bismuth scandium oxide (No. 161) | Boltzmann equation in r2SCAN | lattice thermal conductivity (κxx + κyy + κzz)/3 at 300 K in r2SCAN: 3.4 W/m·K | max-to-min anisotropy ratio of the phonon thermal conductivity at 300 K from r²SCAN BTE calculations: 1.06 | worst-direction phonon thermal conductivity kph at 300 K (Boltzmann transport, r2SCAN): 3.35 W/m·K | ⟨Γ/ω⟩ (phonon BTE, r2SCAN, 300 K): 4.5 %